Computed values

β-silicon nitride [P63/m], silicon-site boron neighboring silicon-site hafnium, charge 0, spin 1/2, about Cs symmetry, nucleus: N with 1 B at 1.59 Å, 1 Si at 1.76 Å and 1 Hf at 2.04 Å, with the most spin by r2SCAN on HSE06 geometries => quadrupole coupling eQVzz/h of ¹⁴N 3.94 MHz, net spin on the atom (in its Voronoi cell) 0.646 electrons
h-boron nitride [P63/mmc], boron-site magnesium neighboring a nitrogen-on-boron antisite, at the measured lattice, charge +2, spin 1/2, about C1 symmetry, nucleus: N with 3 B at 1.44 to 1.46 Å, 2.41 Å from the atom with the most spin by r2SCAN on HSE06 geometries => quadrupole coupling eQVzz/h of ¹⁴N 0.30 MHz, net spin on the atom (in its Voronoi cell) 0.050 electrons
wurtzite gallium(III) nitride, gallium-site aluminum neighboring gallium-site magnesium, charge 0, spin 1/2, about C1 symmetry, nucleus: N with 3 Ga at 1.90 to 1.91 Å and 1 Mg at 2.04 Å, 3.34 Å from the atom with the most spin by r2SCAN on HSE06 geometries (remark: may not be the lowest state of this charge; not fully relaxed; the cell is far too small for this state) => quadrupole coupling eQVzz/h of ¹⁴N -1.83 MHz, net spin on the atom (in its Voronoi cell) 0.032 electrons
wurtzite aluminum nitride, aluminum-site lithium neighboring aluminum-site lithium, charge -1, spin 1/2, about C1 symmetry, nucleus: N with 1 N at 1.40 Å, 1 Li at 1.95 Å and 2 Al at 1.95 Å, with the most spin by r2SCAN on HSE06 geometries (remark: the ground state is unsure) => quadrupole coupling eQVzz/h of ¹⁴N -4.42 MHz, net spin on the atom (in its Voronoi cell) 0.431 electrons